Simulation summary

AlGeO3 in P-31m, #162 | G0W0 from r²SCAN | N_v*K* (holes, G_0W_0): 1.4 | G0W0 hole effective mass along the lightest direction: 0.30 m0 | G0W0 hole effective mass along the heaviest direction: 1.46 m0 | assured hole Fermi-surface complexity factor N_v*K* at the G₀W₀ level: 1.4 | assured hole DOS mass m_dh from single-shot GW: 0.78 m0
cubic ZrBaO3 | G0W0 from r²SCAN | N_v*K* (holes, G_0W_0): 4.2 | G0W0 hole effective mass along the lightest direction: 1.96 m0 | G0W0 hole effective mass along the heaviest direction: 1.96 m0 | assured hole Fermi-surface complexity factor N_v*K* at the G₀W₀ level: 3.2 | assured hole DOS mass m_dh from single-shot GW: 3.79 m0
Sc3ZnMgSbS8 in Pmm2, #25 | G0W0 from r²SCAN | N_v*K* (holes, G_0W_0): 4.3 | G0W0 hole effective mass along the lightest direction: 0.62 m0 | G0W0 hole effective mass along the heaviest direction: 15.7 m0 | assured hole Fermi-surface complexity factor N_v*K* at the G₀W₀ level: 4.3 | assured hole DOS mass m_dh from single-shot GW: 2.49 m0
Zn2SiO4-III in Pnma, #62 | G0W0 from r²SCAN | N_v*K* (holes, G_0W_0): 1.2 | G0W0 hole effective mass along the lightest direction: 1.21 m0 | G0W0 hole effective mass along the heaviest direction: 6.08 m0 | assured hole Fermi-surface complexity factor N_v*K* at the G₀W₀ level: 1.2 | assured hole DOS mass m_dh from single-shot GW: 2.06 m0
Nb2PbO6 in P-3, #147 | G0W0 from r²SCAN | N_v*K* (holes, G_0W_0): 1.0 | G0W0 hole effective mass along the lightest direction: 0.66 m0 | G0W0 hole effective mass along the heaviest direction: 0.80 m0 | assured hole Fermi-surface complexity factor N_v*K* at the G₀W₀ level: 1.0 | assured hole DOS mass m_dh from single-shot GW: 0.73 m0
AlGa7Sb4As4 in Pm, #6 | G0W0 from r²SCAN | N_v*K* (holes, G_0W_0): 2.6 | G0W0 hole effective mass along the lightest direction: 0.08 m0 | G0W0 hole effective mass along the heaviest direction: 11.63 m0 | assured hole Fermi-surface complexity factor N_v*K* at the G₀W₀ level: 2.6 | assured hole DOS mass m_dh from single-shot GW: 0.38 m0
WSBr in F-43m, #216 | G0W0 from r²SCAN | N_v*K* (holes, G_0W_0): 1.2 | G0W0 hole effective mass along the lightest direction: 14.73 m0 | G0W0 hole effective mass along the heaviest direction: 14.73 m0 | assured hole Fermi-surface complexity factor N_v*K* at the G₀W₀ level: 1.2 | assured hole DOS mass m_dh from single-shot GW: 16.99 m0
Ge3SiO8 in Cmmm, #65 | G0W0 from r²SCAN | N_v*K* (holes, G_0W_0): 1.0 | G0W0 hole effective mass along the lightest direction: 1.20 m0 | G0W0 hole effective mass along the heaviest direction: 1.77 m0 | assured hole Fermi-surface complexity factor N_v*K* at the G₀W₀ level: 1.0 | assured hole DOS mass m_dh from single-shot GW: 1.35 m0
TiHfRa2O6 in Fm-3m, #225 | G0W0 from r²SCAN | N_v*K* (holes, G_0W_0): 2.0 | G0W0 hole effective mass along the lightest direction: 1.55 m0 | G0W0 hole effective mass along the heaviest direction: 1.55 m0 | assured hole Fermi-surface complexity factor N_v*K* at the G₀W₀ level: 2.0 | assured hole DOS mass m_dh from single-shot GW: 2.45 m0
GeSi3C4 in Pmc2_1, #26 | G0W0 from r²SCAN | N_v*K* (holes, G_0W_0): 1.4 | G0W0 hole effective mass along the lightest direction: 0.43 m0 | G0W0 hole effective mass along the heaviest direction: 2.48 m0 | assured hole Fermi-surface complexity factor N_v*K* at the G₀W₀ level: 1.4 | assured hole DOS mass m_dh from single-shot GW: 1.08 m0
Zr3GeO8 in I-42m | G0W0 from r²SCAN | N_v*K* (holes, G_0W_0): 1.6 | G0W0 hole effective mass along the lightest direction: 2.57 m0 | G0W0 hole effective mass along the heaviest direction: 2.73 m0 | assured hole Fermi-surface complexity factor N_v*K* at the G₀W₀ level: 1.6 | assured hole DOS mass m_dh from single-shot GW: 3.63 m0